DFT results

formula  functional  internuclear separation of the reacting Ge–H bond in the first reactant [Å]  MBO of the reacting Ge–H bond in reactant 1  Hirshfeld atomic charge on germanium in reactant 1 [e]  length of the zinc–carbon bond that reacts in the second reactant [Å]  Mayer bond order in reactant 2 of the Zn–C bond involved in the reaction  Hirshfeld partial charge on the Zn atom of the second reactant [e]
GeH$_2$(CH$_2$CH$_3$)$_2$ + Zn(C$_2$H$_5$)$_2$ → GeH(CH$_2$CH$_3$)$_3$ + ZnH(C$_2$H$_5$) (gas-phase ligand exchange)  ωB97X-D3(BJ)  1.54  0.95  0.31  1.96  0.97  0.48